Within r2SCAN, Mg2ZrSn [P4/mmm] is found to have an unscreened intraband plasma energy of 4.03 eV, a minimum unscreened plasma energy over polarizations of 3.56 eV, a lowest plasmon energy of 14.00 eV, a solar energy absorption of an opaque layer of 47 %, a fraction of daylight transmitted by a 10-nm-thick film of 31 % and a spectral width of the hyperbolic regime of 0.00 eV.

Within r2SCAN, Pt5Zn6 [Immm, #71] is found to have an unscreened intraband plasma energy of 5.49 eV, a minimum unscreened plasma energy over polarizations of 4.19 eV, a lowest plasmon energy of 13.95 eV, a localized surface plasmon resonance quality factor −ε_1/ε_2 at 633 nm of 0.64, a solar energy absorption of an opaque layer of 35 % and a fraction of daylight transmitted by a 10-nm-thick film of 30 %.

ordered Ba0.5Sr0.5Ag5 [Pmmm, #47] was studied in r2SCAN, where its unscreened intraband plasma energy equals 5.30 eV, its minimum unscreened plasma energy over polarizations equals 4.17 eV, its lowest plasmon energy equals 3.39 eV, its width of the transparent window on the high-energy side of the plasmon equals 0.01 eV, its localized surface plasmon resonance quality factor −ε_1/ε_2 at 633 nm equals 1.7 and its solar energy absorption of an opaque layer equals 24 %.

La3V2N6 [I4/mmm, #139] was studied in r2SCAN, where its unscreened intraband plasma energy equals 2.59 eV, its minimum unscreened plasma energy over polarizations equals 0.69 eV, its lowest plasmon energy equals 0.95 eV, its width of the transparent window on the high-energy side of the plasmon equals 0.00 eV, its solar energy absorption of an opaque layer equals 65 % and its fraction of daylight transmitted by a 10-nm-thick film equals 44 %.

Within r2SCAN, Sc5Pd2 [Ibam, #72] is found to have an unscreened intraband plasma energy of 1.90 eV, a minimum unscreened plasma energy over polarizations of 1.58 eV, a lowest plasmon energy of 12.13 eV, a localized surface plasmon resonance quality factor −ε_1/ε_2 at 633 nm of 0.20, a solar energy absorption of an opaque layer of 48 % and a fraction of daylight transmitted by a 10-nm-thick film of 33 %.

Within r2SCAN, Ca2InSn2 [P4/mbm, #127] is found to have an unscreened intraband plasma energy of 3.92 eV, a minimum unscreened plasma energy over polarizations of 3.02 eV, a lowest plasmon energy of 11.95 eV, a solar energy absorption of an opaque layer of 44 %, a fraction of daylight transmitted by a 10-nm-thick film of 24 % and a spectral width of the hyperbolic regime of 0.17 eV.

LaPt4In [F-43m, #216] was studied in r2SCAN, where its unscreened intraband plasma energy equals 3.19 eV, its lowest plasmon energy equals 12.43 eV, its solar energy absorption of an opaque layer equals 43 %, its fraction of daylight transmitted by a 10-nm-thick film equals 15 % and its average imaginary part of the interband relative permittivity (800–2500 nm) equals 37.

La4MgCo [F-43m, #216] was studied in r2SCAN, where its unscreened intraband plasma energy equals 1.34 eV, its lowest plasmon energy equals 10.13 eV, its localized surface plasmon resonance quality factor −ε_1/ε_2 at 633 nm equals 0.48, its solar energy absorption of an opaque layer equals 33 %, its fraction of daylight transmitted by a 10-nm-thick film equals 22 % and its average imaginary part of the interband relative permittivity (800–2500 nm) equals 60.

Within r2SCAN, Mg6RhAu5 [Cmmm, #65] is found to have an unscreened intraband plasma energy of 7.16 eV, a minimum unscreened plasma energy over polarizations of 6.79 eV, a localized surface plasmon resonance quality factor −ε_1/ε_2 at 633 nm of 1.1, a solar energy absorption of an opaque layer of 20 %, a fraction of daylight transmitted by a 10-nm-thick film of 24 % and a spectral width of the hyperbolic regime of 0.00 eV.

Within r2SCAN, YRhZn [Pnma, #62] is found to have an unscreened intraband plasma energy of 3.93 eV, a minimum unscreened plasma energy over polarizations of 3.03 eV, a lowest plasmon energy of 12.97 eV, a localized surface plasmon resonance quality factor −ε_1/ε_2 at 633 nm of 0.09, a solar energy absorption of an opaque layer of 40 % and a fraction of daylight transmitted by a 10-nm-thick film of 22 %.

LaMg6Zn4 [P-6m2, #187] was studied in r2SCAN, where its unscreened intraband plasma energy equals 4.60 eV, its minimum unscreened plasma energy over polarizations equals 4.05 eV, its lowest plasmon energy equals 11.71 eV, its localized surface plasmon resonance quality factor −ε_1/ε_2 at 633 nm equals 0.61, its solar energy absorption of an opaque layer equals 30 % and its fraction of daylight transmitted by a 10-nm-thick film equals 19 %.

Within r2SCAN, Pd5Bi2Sb2 [C2/m, #12] is found to have an unscreened intraband plasma energy of 4.79 eV, a minimum unscreened plasma energy over polarizations of 4.39 eV, a lowest plasmon energy of 10.48 eV, a localized surface plasmon resonance quality factor −ε_1/ε_2 at 633 nm of 0.37, a solar energy absorption of an opaque layer of 34 % and a fraction of daylight transmitted by a 10-nm-thick film of 23 %.

La2CdSi2 [P4/mbm, #127] was studied in r2SCAN, where its unscreened intraband plasma energy equals 2.48 eV, its lowest plasmon energy equals 12.96 eV, its solar energy absorption of an opaque layer equals 49 %, its fraction of daylight transmitted by a 10-nm-thick film equals 21 %, its spectral width of the hyperbolic regime equals 0.00 eV and its average imaginary part of the interband relative permittivity (800–2500 nm) equals 20.

La2Ni3AlGe4 [P-4m2, #115] was studied in r2SCAN, where its unscreened intraband plasma energy equals 4.17 eV, its minimum unscreened plasma energy over polarizations equals 2.37 eV, its lowest plasmon energy equals 15.13 eV, its solar energy absorption of an opaque layer equals 47 %, its fraction of daylight transmitted by a 10-nm-thick film equals 29 % and its spectral width of the hyperbolic regime equals 0.00 eV.

Within r²SCAN+rVV10, CaLa2P2 [P4/mbm, #127] is found to have an unscreened intraband plasma energy of 1.79 eV, a lowest plasmon energy of 14.01 eV, a solar energy absorption of an opaque layer of 62 %, a fraction of daylight transmitted by a 10-nm-thick film of 45 %, a spectral width of the hyperbolic regime of 0.00 eV and an average imaginary part of the interband relative permittivity (800–2500 nm) of 13.

Sr2Cu3InSn4 [P-4m2, #115] was studied in r2SCAN, where its unscreened intraband plasma energy equals 4.47 eV, its minimum unscreened plasma energy over polarizations equals 2.26 eV, its lowest plasmon energy equals 12.28 eV, its solar energy absorption of an opaque layer equals 44 %, its fraction of daylight transmitted by a 10-nm-thick film equals 22 % and its spectral width of the hyperbolic regime equals 0.04 eV.

Within r2SCAN, MgNiAl [Imma] is found to have an unscreened intraband plasma energy of 4.97 eV, a minimum unscreened plasma energy over polarizations of 3.88 eV, a lowest plasmon energy of 15.17 eV, a localized surface plasmon resonance quality factor −ε_1/ε_2 at 633 nm of 0.28, a solar energy absorption of an opaque layer of 37 % and a fraction of daylight transmitted by a 10-nm-thick film of 26 %.

CaPd9Sn2 [P4/mmm] was studied in r2SCAN, where its unscreened intraband plasma energy equals 2.98 eV, its minimum unscreened plasma energy over polarizations equals 2.79 eV, its localized surface plasmon resonance quality factor −ε_1/ε_2 at 633 nm equals 0.31, its solar energy absorption of an opaque layer equals 38 %, its fraction of daylight transmitted by a 10-nm-thick film equals 20 % and its spectral width of the hyperbolic regime equals 0.00 eV.

Co2RhSe6 [C2/m, #12] was studied in r2SCAN, where its unscreened intraband plasma energy equals 2.13 eV, its minimum unscreened plasma energy over polarizations equals 1.06 eV, its lowest plasmon energy equals 21.59 eV, its solar energy absorption of an opaque layer equals 50 %, its fraction of daylight transmitted by a 10-nm-thick film equals 18 % and its spectral width of the hyperbolic regime equals 0.07 eV.

VCr2Ir3 [Cmmm, #65] was studied in r2SCAN, where its unscreened intraband plasma energy equals 4.86 eV, its minimum unscreened plasma energy over polarizations equals 3.94 eV, its solar energy absorption of an opaque layer equals 36 %, its fraction of daylight transmitted by a 10-nm-thick film equals 9 %, its spectral width of the hyperbolic regime equals 0.00 eV and its average imaginary part of the interband relative permittivity (800–2500 nm) equals 45.

Within r2SCAN, Zr8Sb [I4/mmm] is found to have an unscreened intraband plasma energy of 2.98 eV, a lowest plasmon energy of 16.57 eV, a localized surface plasmon resonance quality factor −ε_1/ε_2 at 633 nm of 0.20, a solar energy absorption of an opaque layer of 37 %, a fraction of daylight transmitted by a 10-nm-thick film of 22 % and a spectral width of the hyperbolic regime of 0.00 eV.

La3Rh8Bi [R3m, #160] was studied in r2SCAN, where its unscreened intraband plasma energy equals 2.87 eV, its minimum unscreened plasma energy over polarizations equals 2.72 eV, its lowest plasmon energy equals 10.53 eV, its localized surface plasmon resonance quality factor −ε_1/ε_2 at 633 nm equals 0.21, its solar energy absorption of an opaque layer equals 37 % and its fraction of daylight transmitted by a 10-nm-thick film equals 20 %.

Within r2SCAN, MgPd4Sb2 [P4/mmm, #123] is found to have an unscreened intraband plasma energy of 6.45 eV, a lowest plasmon energy of 15.03 eV, a localized surface plasmon resonance quality factor −ε_1/ε_2 at 633 nm of 0.95, a solar energy absorption of an opaque layer of 34 %, a fraction of daylight transmitted by a 10-nm-thick film of 65 % and a spectral width of the hyperbolic regime of 0.00 eV.

Within r2SCAN, MgPd3B [P4/mbm, #127] is found to have an unscreened intraband plasma energy of 4.13 eV, a lowest plasmon energy of 14.63 eV, a localized surface plasmon resonance quality factor −ε_1/ε_2 at 633 nm of 0.29, a solar energy absorption of an opaque layer of 43 %, a fraction of daylight transmitted by a 10-nm-thick film of 25 % and a spectral width of the hyperbolic regime of 0.00 eV.